Calculated properties

Calculations on MnHfO3 [R3c, no. 161] with r2SCANh yield a ΔEf of -3.1 eV per atom.

Calculations on K5Pd7Sc5Te19 [P3m1] with r2SCAN+rVV10 yield a ΔEf of -1.0 eV per atom.

With r²SCAN, we obtain for CuPdVO6 [P42nm] a ΔEf of -1.2 eV per atom.

Calculations on CoAlO2 [R-3m] with r²SCAN yield a ΔEf of -2.2 eV per atom.

With r2SCAN+U+rVV10, we obtain for LuCu2O4 [I4_1/a, no. 88] a ΔEf of -1.9 eV per atom.

Calculations on LaNi4 [R-3m] with r²SCAN yield a ΔEf of -0.2 eV per atom.

Calculations on Na2Ta3Ru8In2Sn5 [P4/mmm] with r2SCAN+rVV10 yield a ΔEf of -0.3 eV per atom.

Calculations on LiSrYMg3N4 [C2/m, no. 12] with r²SCAN yield a ΔEf of -1.0 eV per atom.